Calculated properties

crystal & symmetry & system & method & result & experiment \\
\hline
trigonal ordered W₀.₅Mo₀.₅S₀.₅Se₁.₅ & P3m1 & +0.8% uniaxial strain along [11-20] & vdW-DF-cx & calculated band-gap energy 0.49 eV & - \\
WO3 & Pm-3m & - & HSE & calculated Eg (direct) 2.756 eV & WO3 (P21/c): smallest direct gap = 3.5 eV (direct optical gap, photoelectrochemical) \\
tetragonal intermetallic Nb₂WMo₂ & I4/mmm & - & LAK & calculated band-gap energy 0.00 eV & - \\
tetragonal ordered Ba₀.₅Sr₀.₅TiO₃ & P4mm & -0.8% biaxial strain in the (001) plane & PBE0+D3(BJ)-ATM & calculated band-gap energy 4.08 eV & Ba0.5Sr0.5TiO3 (alloy, Pm-3m): optical gap = 3.05 eV (film, spin-coated at 5500 rpm on Si(100), annealed 850 C, reflectance Tauc plot) \\